Formula, Case, Theory, Remark, Result
low-density amorphous InGaZnO₄ (5.24 g/cm³), "O atom (bonded to 1 In, 1 Ga and 1 Zn; 3.22 Å from the defect) at an O vacancy (charge +2; the missing O was bonded to 2 Ga and 1 Zn; nearest metals Ga at 2.3 Å, Ga at 2.8 Å, Zn at 3.4 Å and In at 4.0 Å)", r2SCAN meta-GGA, "not checked against measurements; a learned potential made the glass; without the cell's charged background, about 0.2 eV higher per unit of positive charge; with the core hole its sign may differ", "ΔE_B(O 1s, initial state) with respect to the pristine-film O average 0.39 eV; initial-state oxygen 1s core-electron binding energy minus that of the same atom without the defect 0.58 eV"
amorphous InGaZnO_x (In/Ga/Zn molar ratio 3/1/2), "O atom (bonded to 1 In and 3 Zn at 1.91 to 2.28 Å), pristine, quenched model 2", r²SCAN with semicore states, "such values missed their lab check; a learned potential made the glass; the sign means little, as η is near 1", NQCC C_Q for ¹⁷O -2.19 MHz
4-formula-unit SrTiO₃ perovskite supercell with 1 Hf substituted for Ti, "fully strained (110) epi film on SrRuO₃, SG P1, pc axes a ≤ b", DFT (PBEsol), "not checked against measurements; for one orientation of the dopants; the cell is polar, so this may be a frozen ferroelectric's response; omits the quantum motion that keeps real SrTiO3 non-polar; includes local shifts around the defects", ionic dipole moment per unit volume from formal charges 12.2 μC/cm2
"model native oxide of Cu: Cu₂O(100), bridging OH coverage 5.6 per nm²", "reaction O-H* + MoCl5 → O-MoCl4* + HCl at a full inhibitor layer of (dimethylamino)trimethylsilane (bound by SiMe3(NMe2) + H* → SiC3H9* + C2H7N; 2.8 per nm²), at a gas pressure of 10 Pa, in a 1.43 nm² simulation cell", transition-state theory on HSE06-D3(BJ)//r²SCAN+rVV10, not checked against measurements; an unconfirmed saddle; with estimated vibrations, decadic logarithm of the reaction probability per incident molecule at 400 °C -14.6
wurtzite GaN, (0001) film at +1% biaxial strain, r²SCAN+rVV10, -, average Z*_Born(Ga) for directions perpendicular to c 2.65 e; average cc component of the Born effective charge tensor of Ga 2.77 e; average Z*_Born(N) for directions perpendicular to c -2.65 e; average cc component of the Born effective charge tensor of N -2.77 e
gas-phase reaction B(NMe2)(OH)2 → B(NMe2)(OH) + OH, -, a collision-limit estimate on ωB97M(2)//PBE0-D3(BJ), not checked against measurements, log10 of an upper bound on the high-pressure rate constant in s⁻¹ at 200 °C -47.5; log10 of an upper bound on the high-pressure rate constant in s⁻¹ at 300 °C -35.9; log10 of an upper bound on the high-pressure rate constant in s⁻¹ at 400 °C -27.8
the aqueous oxidation of the Si-Ge bond of SiF3-GeH3 (a cluster model of SiGe) by HO2⁻, "3 further explicit waters, etchant at 1 mol/L, multistep oxidation", ωB97M-V/C-PCM//B3LYP-D4, this method missed its lab check; ωB97M-V's barriers for Ge and SiGe are far above those from measured etch rates, Gibbs free energy barrier at 25 °C (largest rise from the reactants or any preceding minimum) 42.8 kJ mol⁻¹; log10 of the reaction rate per bond in 1/s from the Eyring equation at 25 °C with 1 M etchant 5.3
"interfacial H in the Cu(111)/N-TaN(0001) coincidence interface (N-terminated TaN, WC structure type)", "Γ = 1/0.66 atoms/nm², 4:3 interface supercell, twisted by 30°, TaN lattice strained -0.6% and -0.6%", DFT (PBEsol), "the same calculation in r2SCAN missed its lab check; an idealized interface, with no sites tried inside the TaN; the fracture surfaces are metastable", "change in ideal work of separation per segregant atom, Rice-Wang thermodynamic model, segregant on the Cu fracture surface (negative if embrittling) -0.73 eV"
rock salt GaN with Y on 33.3% of the cation sites, "stress-free, one quasi-random Ga32Y16N48 cell", r²SCAN+rVV10, -, unit-cell volume per cation site 23.67 Å3
OH⁻-induced Si–Si cleavage of SiH(SiH₃)₂-SiH₃ in water (cluster model for Si), "associative pathway, 3 additional explicit waters, etchant concentration 1 mol/L", PBE0-D3(BJ)/SMD//B3LYP-D4, this method missed its lab check, Gibbs free energy barrier at 25 °C (largest rise from the reactants or any preceding minimum) 69.3 kJ mol⁻¹; log10 of the reaction rate per bond in 1/s from the Eyring equation at 25 °C with 1 M etchant 0.7
dissociation of Al(N(CH₃)₂)3Br* into Al(N(CH₃)₂)3* and Br* on Al-terminated γ-TiAl(110), -, harmonic transition-state theory on optB88-vdW//rev-vdW-DF2, the same calculation in rev-vdW-DF2 missed its lab check on barriers, "log10 k_fwd (s⁻¹) at 200 °C 4.2; log10 k_fwd (s⁻¹) at 300 °C 5.9; log10 k_fwd (s⁻¹) at 400 °C 7.0; log10 of the reverse rate constant in s⁻¹ at 300 °C, per site at unit coverages 4.8"
amorphous In-Ga-Zn oxide (In:Ga:Zn = 4:1:1), "In atom (bonded to 6 O at 2.10 to 2.33 Å), defect-free, quenched sample 1", HSE06 on r²SCAN geometries, "such values missed their lab check, which had only other elements; a learned potential made the glass; the sign means little, as η is near 1", QCC C_Q for In-115 170 MHz